- tetragonal SrTiO3(001) surface with SrO termination, bare to begin with, plus 2.5 adsorbed HBr per nm², 1.21 nm² cell: RPBE//r2SCAN+rVV10 surface-modification-induced change in vacuum level relative to the electrostatic potential at the slab center 3.03 eV
- initially bare hexagonal La2O3(0001), after adsorbing 1.7 HF per nm², 1.20 nm² cell: HSE06//r2SCAN+rVV10 (remark: a rebuilt layer, which a real surface needn't reach) surface-modification-induced change in vacuum level relative to the electrostatic potential at the slab center -0.06 eV
- initially bare 4H-SiC(11-20) after adsorption of 3.7 H per nm², 1.07 nm² cell: r2SCAN+rVV10 (remark: this method missed its lab check on level shifts) surface-modification-induced change in vacuum level relative to the electrostatic potential at the slab center -0.31 eV
- mono-H-terminated Ge(100)-(2×1) (one H bonded to each dimer atom) following adsorption of 4.7 HCl per nm², 1.28 nm² cell: HSE06//r2SCAN+rVV10 (remark: a rebuilt layer, which a real surface needn't reach; r2SCAN+rVV10 missed its lab check on level shifts) surface-modification-induced change in vacuum level relative to the electrostatic potential at the slab center 1.07 eV